DFT results

HISS gives a Si dangling bond (backed by three O) with added F near the interface of SiO2 on Si0.75Ge0.25(001) strained to Si (3.6 Å from interface 2 on the amorphous SiO2 side) (remark: one site in one model; shallow levels aren't counted; a lower structure may be missing) a charge state with the lowest formation energy at every Fermi level in the Si0.75Ge0.25 gap of 0.00 e.